DFT results

Within the study of doping limits (r2SCAN+rVV10, against HSE06's band edges), Bi2AlS4Cl (C2/m) is found to have an E_pin(p-type) − E_VBM of 0.55 eV. Within RPBE, the CdCu₂GeSe₃Te (010) surface (Cm) (remark: relaxed again to a volume 9% larger than its try's) is found to have an adsorption energy of atomic hydrogen at the GGA-RPBE level of 0.60 eV. the CuInS₄Sn thiospinel (011) surface (Imma) was studied in r2SCAN+rVV10 (remark: may be polar), where its γ_surf equals 0.72 J/m^2. Within r2SCAN+rVV10, AgCrP₂Se₆ (C2/c) is found to have a calculated band-gap energy of 0.92 eV. Within hybrid DFT (HSE06), In₃O₅Rb (Pnma) is found to have a volume per atom of 15.2 Å³/atom. the La₂MgSi₂ (301) surface (P4/mbm) was studied in DFT (r2SCAN), where its work function φ equals 3.08 eV. AlFe₂ (C2/m) was studied in DFT (r2SCAN), where its ρ_calc equals 6.14 g/cc, its energy relative to competing phases equals 45 meV atom⁻¹, its cohesive energy equals 4.49 eV atom⁻¹ and its density of states at the Fermi energy equals 0.37 per eV per atom. Sr3PbF8 (I4/mmm) was studied in r2SCAN+rVV10, where its ρ_calc equals 5.30 g/cc, its energy relative to competing phases equals 2 meV atom⁻¹ and its cohesive energy equals 5.19 eV atom⁻¹. the GaPt₂ (100) surface (Pmma) was studied in DFT (r2SCAN), where its γ_surf equals 1.53 J/m^2. Within DFT (r2SCAN), LaNiO₆Te (P312) (remark: the magnetic order is undecided) is found to have a magnetic moment of 0.11 μ_B/atom. cryolite-type Cl₆Na₃Sc was studied in hybrid DFT (HSE06), where its calculated direct band gap equals 5.65 eV. A neutral vacant magnesium site (Vac(Mg)) in GeMgNa₂O₄ (Pc) was studied in DFT (r2SCAN), where its change in total cell magnetization due to one vacancy equals 2 Bohr magnetons.